{"compound": "Zn3AuSr", "space_group": "I4mm, No. 107", "method": "r2SCAN+SOC", "electronic density of states near the Fermi level (within about 0.4 eV) [states/eV per atom]": 0.468}
{"compound": "Al2VTi3C2", "space_group": "P-3m1, No. 164", "system": "P incorporated on the C sublattice (P_{C}) (site 3 of 3), x_P = 8.33%", "method": "DFT-HSE06", "electronic density of states near the Fermi level (within about 0.4 eV) [states/eV per atom]": 0.336}
{"compound": "C40 niobium digermanide", "system": "neutral Ge-site vacancy (V_{Ge}), supercell size: 27 atoms", "method": "DFT-HSE06", "electronic density of states near the Fermi level (within about 0.4 eV) [states/eV per atom]": 0.301}
{"compound": "Mo4NbTa2Ti", "space_group": "R-3m, No. 166", "method": "HSE03", "electronic density of states near the Fermi level (within about 0.4 eV) [states/eV per atom]": 0.882}
{"compound": "SrBaGe2", "space_group": "Pmc21, No. 26", "system": "Rb incorporated on the Ba sublattice (Rb_{Ba}), 1 of 8 replaced", "method": "DFT-HSE06", "electronic density of states near the Fermi level (within about 0.4 eV) [states/eV per atom]": 0.240}
{"compound": "Hf2MoZn2", "space_group": "Cmmm", "system": "W substituting for Mo, 1 in 7", "method": "r2SCAN+SOC", "electronic density of states near the Fermi level (within about 0.4 eV) [states/eV per atom]": 0.693}
{"compound": "Sn4GeSi3", "space_group": "P1, No. 1", "method": "DFT-r2SCAN", "electronic density of states near the Fermi level (within about 0.4 eV) [states/eV per atom]": 0.063}
{"compound": "Ta8Nb", "space_group": "I4/mmm, No. 139", "method": "DFT-r2SCAN", "electronic density of states near the Fermi level (within about 0.4 eV) [states/eV per atom]": 1.293}
{"compound": "LiSrZnF6", "space_group": "P312", "system": "neutral F vacancy, 27-atom cell", "method": "DFT-HSE06", "electronic density of states near the Fermi level (within about 0.4 eV) [states/eV per atom]": 0.473}
{"compound": "Co2CuTe4", "space_group": "I41/amd, No. 141", "system": "neutral Te antisite on the Cu site (Te_{Cu}), supercell size: 28 atoms", "method": "DFT-PBEsol", "electronic density of states near the Fermi level (within about 0.4 eV) [states/eV per atom]": 0.506}
{"compound": "Ca2ScAg3", "space_group": "P4/mmm", "system": "neutral Sc interstitial, 24-atom cell", "method": "DFT (LDA)", "electronic density of states near the Fermi level (within about 0.4 eV) [states/eV per atom]": 0.775}
{"compound": "cobalt (Co)", "space_group": "Fm-3m, No. 225", "system": "substitutional Zr impurity (Zr_{Co}), 1 of 27 replaced", "method": "DFT-PBEsol", "electronic density of states near the Fermi level (within about 0.4 eV) [states/eV per atom]": 1.144, "spin polarization near E_F [%]": -59.51, "highest spin moment of any atom [μ_B]": 1.680}